r²SCAN+rVV10 run on Cd2Se4Sn (I-4, #82) finished: electron density-of-states effective mass = 0.14 m_e, smallest principal value of the conduction-band effective mass tensor = 0.14 m_e, electron effective mass in the heaviest direction = 0.16 m_e, energy of the next band above the CBM at the same k-point, relative to the CBM = 1.79 eV, hole DOS mass = 1.68 m_e, hole effective mass in the lightest direction = 0.64 m_e
DFT (PBEsol) run on NiP2W (P6_3/mmc, #194) finished: phonon-limited resistivity along the most conductive direction at 300 K = 20.06 μΩ·cm, resistivity anisotropy ρ_max/ρ_min = 1.09, ρ(300 K) for 8 nm × 8 nm wire = 38.6 μΩ·cm